With ωB97X-D3(BJ), we obtain for gaseous SrI2⁺ (doublet, rearranged, cation of: strontium diiodide) a shortest d(Sr–I) of 2.930 Å and an I-Sr-I bond angle of 66 °.

With DFT (r2SCAN), we obtain for an In atom (bonded to 6 O; 3.77 Å from the defect) at interstitial H (charge -1; as a hydroxyl; nearest metals In at 2.6 Å, In at 2.7 Å, In at 2.7 Å, In at 2.8 Å and In at 2.9 Å) in amorphous In-Ga-Zn oxide (In:Ga:Zn = 10:1:1) (remark: such values missed their lab check, which had only other elements; a learned potential made the glass; it may ionize in a larger cell; metals trap two of the electrons, and in HSE06 such forms are almost never as stable as charge +1) a ¹¹⁵In quadrupolar coupling constant C_Q of 175 MHz and a quadrupolar asymmetry parameter ηQ of 0.49.

With scalar-relativistic MP2, we obtain for the B–Mg pair (neutral atoms, isolated) (state: lowest found, energy reference: free atoms) (remark: not checked against measurements) a two-body interaction energy at 0.3 Å separation of 692.1 eV, a two-body interaction energy at 0.35 Å separation of 497.3 eV, a two-body interaction energy at 0.4 Å separation of 361.0 eV, a two-body interaction energy at 0.45 Å separation of 264.8 eV, a two-body interaction energy at 0.5 Å separation of 196.8 eV and a two-body interaction energy at 0.6 Å separation of 113.6 eV.

With rev-vdW-DF2//r2SCAN+rVV10, we obtain for the reaction [C6H5N]H* + Hf(OtBu)4 → [C6H5N]Hf(OtBu)3* + tBuOH (Hf(OtBu)4 = tetrakis(tert-butoxo)hafnium) at a full inhibitor layer of aniline (bound by aniline → C6H6N* + ½ H2; 1.9 per nm²) on bare Ru(0001) surface (in-plane cell area 1.57 nm²) (remark: not checked against measurements) a transition-state energy relative to the separated reactants of -0.28 eV, a ΔE‡ (from the adsorbed state) of 0.64 eV, a final-state energy with products adsorbed, relative to reactants at infinite separation of -0.79 eV and an energy of the separated products relative to the separated reactants of -0.15 eV.